Computed values

- gaseous PtMe, name: methylplatinum: binary-encounter-Bethe (BEB) theory on G0W0 levels//ωB97X-D3(BJ) (remark: not checked against measurements) total ionisation cross section σ_ion for 10 eV electrons 0.580 Å², total ionisation cross section σ_ion for 12 eV electrons 1.70 Å², total ionisation cross section σ_ion for 15 eV electrons 3.48 Å², total ionisation cross section σ_ion for 20 eV electrons 6.15 Å², total ionisation cross section σ_ion for 30 eV electrons 9.36 Å², total ionisation cross section σ_ion for 50 eV electrons 11.6 Å²
- gaseous TiI3, name: titanium triiodide: binary-encounter-Bethe (BEB) theory on G0W0 levels//ωB97X-D3(BJ) (remark: not checked against measurements) total ionisation cross section σ_ion for 10 eV electrons 0.0883 Å², total ionisation cross section σ_ion for 12 eV electrons 2.16 Å², total ionisation cross section σ_ion for 15 eV electrons 6.33 Å², total ionisation cross section σ_ion for 20 eV electrons 11.4 Å², total ionisation cross section σ_ion for 30 eV electrons 17.0 Å², total ionisation cross section σ_ion for 50 eV electrons 19.9 Å²
- gaseous PtCp(OH), name: (cyclopentadienyl)(hydroxo)platinum: binary-encounter-Bethe (BEB) theory on G0W0 levels//ωB97X-D3(BJ) (remark: not checked against measurements) total ionisation cross section σ_ion for 10 eV electrons 0.589 Å², total ionisation cross section σ_ion for 12 eV electrons 1.96 Å², total ionisation cross section σ_ion for 15 eV electrons 4.46 Å², total ionisation cross section σ_ion for 20 eV electrons 8.92 Å², total ionisation cross section σ_ion for 30 eV electrons 15.2 Å², total ionisation cross section σ_ion for 50 eV electrons 20.3 Å²
- gaseous PdI, name: palladium monoiodide: binary-encounter-Bethe (BEB) theory on G0W0 levels//ωB97X-D3(BJ) (remark: not checked against measurements) total ionisation cross section σ_ion for 10 eV electrons 0.572 Å², total ionisation cross section σ_ion for 12 eV electrons 1.93 Å², total ionisation cross section σ_ion for 15 eV electrons 4.19 Å², total ionisation cross section σ_ion for 20 eV electrons 6.98 Å², total ionisation cross section σ_ion for 30 eV electrons 10.3 Å², total ionisation cross section σ_ion for 50 eV electrons 12.3 Å²